Calculated properties

wurtzite OZn, Zn-vacancy-assisted migration of Zn-site Ga, q = -1 by r²SCAN → E_mig within the (0 0 1) plane 1.45 eV, highest transition-state energy among solute hops 1.45 eV, migration barrier ΔE_m in all three dimensions (upper limit) 1.86 eV
rhombohedral LiO3Ta, Ge interstitial migration, q = +4 by HSE06 → E_mig for 3D diffusion 2.94 eV
GaP (F-43m), Ca migration by the interstitial mechanism, zinc-blende, charge +2 by r²SCAN → E_mig for 3D diffusion 1.56 eV
bixbyite O3Sc2, Ar interstitial migration, q = 0 by r²SCAN → E_mig for 3D diffusion 2.49 eV
θ-Al2O3, N interstitial migration, q = -3 by RPA+ on HSE06's orbitals (remark: this method missed its lab check) → energy barrier to migration along [0 1 0] 1.49 eV
InGaAs2 (P-4m2), Zn migration by the interstitial mechanism, ordered zinc-blende, charge +2 by HSE06 → E_mig within the (0 0 1) plane 0.72 eV
AlY (Cmcm), migration of the Al vacancy, path: the easiest by r2SCAN on a learned potential's paths → E_m 0.51 eV
zinc-blende GaSb, Ar interstitial migration, q = 0 by RPA+ on HSE06's orbitals → barrier to long-range migration in 3D 1.27 eV